{"formula": "tetragonal PbRbCsBr4", "sg": "I4mm", "xc": "DFT (r2SCAN)", "r2SCAN gap without SOC [eV]": 2.50}
{"formula": "orthorhombic Ba5P4", "sg": "Cmce", "xc": "DFT (r2SCAN)", "r2SCAN gap without SOC [eV]": 1.15}